zinc-blende CdSe (F-43m), (110) surface, 10.9 Å film by HSE06 => conduction band minimum below the vacuum level 4.17 eV [experiment: CdSe (P63mc): electron affinity 4.95 eV (approximate value)]
wurtzite cadmium(II) telluride (P6₃mc), (101̄0) facet, 8.1 Å thick layer by PBE => conduction band minimum below the vacuum level 3.97 eV [experiment: CdTe (F-43m): electron affinity 4.28 eV (p-type)]
galena (lead monosulfide) (Fm3̄m), (110) facet, 8.3 Å thick layer by HSEsol => conduction band minimum below the vacuum level 3.20 eV [experiment: PbS (Fm-3m): electron affinity 4.6 eV (300 K)]
SrHfCO (R3m), (11-20) surface, 6.9 Å film by PW91 => conduction band minimum below the vacuum level 2.01 eV
monoclinic Bi₂Sb₄Te₉ (C2/m), 2D form, 2-layer stack by PBE+D3(BJ) => conduction band minimum below the vacuum level 4.33 eV
MoW₂S₆, point defect V(Mo)⁰ in a sheet, supercell size: 36 atoms by PBEsol => conduction band minimum below the vacuum level 5.39 eV
ottemannite ditin trisulfide (Pnma), (010) facet, 7.6 Å thick layer by HSE06@PBE => conduction band minimum below the vacuum level 3.80 eV [experiment: Sn2S3 (Pnma): electron affinity 3.56 eV (single crystal, 300 K, XPS and IPES)]
rhombohedral GeSb₂Se₄ (R3m), 2D form, 1L by LDA (remark: doubtful) => conduction band minimum below the vacuum level 5.89 eV
cubic thallium monoiodide (Fm3̄m), (001) facet, 14.2 Å thick layer by HSE06 => conduction band minimum below the vacuum level 2.63 eV [experiment: TlI (Cmcm): electron affinity 3 eV (p-type)]
trigonal InGaAlAs₃ (P3m1), (112̄0) facet, 6.1 Å thick layer by HSE06@PBE => conduction band minimum below the vacuum level 4.60 eV
hexagonal ordered Mg₀.₅Zn₀.₅Se (P6₃mc), (101̄0) facet, 3.5 Å thick layer by vdW-DF-cx => conduction band minimum below the vacuum level 3.12 eV
alpha-gallium sesquioxide (R3̄c), (0001) facet, 4.5 Å thick layer by PBEsol => conduction band minimum below the vacuum level 3.79 eV [experiment: Ga2O3 (C2/m): electron affinity 4 eV]
wolframite-type ScTaO4 (P2/c), (010) surface, 5.7 Å film by PBEsol => conduction band minimum below the vacuum level 3.16 eV
tetragonal ordered Cd₀.₅Zn₀.₅Te (I4̄2d), (110) facet, 4.5 Å thick layer by PBEsol => conduction band minimum below the vacuum level 3.25 eV
β-trisilicon tetranitride (P6₃/m), (0001) facet, 5.9 Å thick layer by PBE => conduction band minimum below the vacuum level 3.91 eV [experiment: Si3N4 (amorphous): electron affinity 2.1 eV]
magnesium metastannate, (0001) surface slab, approx. thickness 10 Å, Cd instead of the outermost Mg by PBE => conduction band minimum below the vacuum level 3.70 eV